Crystal & Symmetry & System & Theory & Result \\
\hline
MgGdCsS$_{3}$ & Cmcm, No. 63 & - & r2SCAN+U ΔSCF, scaled to measurement & est. first 4f-to-5d transition energy of Ce(III) in absorption 2.70 eV \\
WTa$_{4}$GeB$_{2}$ & I4/mcm, No. 140 & - & r2SCAN & computed bandgap 0.00 eV \\
Zn$_{4}$Zr$_{3}$Mg & Im$\bar{3}$m, No. 229 & - & r2SCAN & formation energy per atom -0.24 eV/atom \\
NbTaLi$_{2}$O$_{6}$ & R3, No. 146 & S interstitial ($\mathrm{S_{i}}$) & the study of a defect in HSE06 (with r2SCAN's lattice and size correction) & donor ionisation energy E$_{C}$ − E$_{D}$ calculated with HSE06 1.87 eV; E$_{A}$ − E$_{VBM}$ of the defect (HSE06) 3.70 eV; deepest defect level from the nearest band edge (HSE06) 2.14 eV \\